Computed values

## amorphous Si67Ba28Al5 oxide
DFT (r2SCAN) results
remark: a learned potential made the glass
static dielectric constant: 7.72

## Si0.83B0.17O0.978N0.625 glass
DFT (r2SCAN) results
remark: a learned potential made the glass
static dielectric constant: 5.02

## amorphous In72Sn28 oxide
DFT (r2SCAN) results
remark: a learned potential made the glass
static dielectric constant: 15.1

## (Nb2O5)0.37(TiO2)0.63 glass
DFT (r2SCAN) results
remark: a learned potential made the glass
static dielectric constant: 25.9

## (Al2O3)0.518(Y2O3)0.3(ZrO2)0.182 glass
DFT (r2SCAN) results
remark: a learned potential made the glass
static dielectric constant: 14.2

## (SiO2)0.54(MgO)0.46 glass
DFT (r2SCAN) results
remark: a learned potential made the glass
static dielectric constant: 6.22

## amorphous Hf74Zr14Nb12 oxide
DFT (r2SCAN) results
remark: a learned potential made the glass
static dielectric constant: 20.8

## amorphous Si68Ca26P6 oxide
DFT (r2SCAN) results
remark: a learned potential made the glass
static dielectric constant: 5.95

## (In2O3)0.504(WO3)0.301(MgO)0.195 glass
DFT (r2SCAN) results
remark: a learned potential made the glass
static dielectric constant: 15.7

## Si0.89La0.11O0.514N0.954 glass
DFT (r2SCAN) results
remark: a learned potential made the glass
static dielectric constant: 8.96

## amorphous Al57Ti37Zr6 oxide
DFT (r2SCAN) results
remark: a learned potential made the glass
static dielectric constant: 16.9

## Si45Te55 glass (at.%)
DFT (r2SCAN) results
remark: a learned potential made the glass
static dielectric constant: 11.0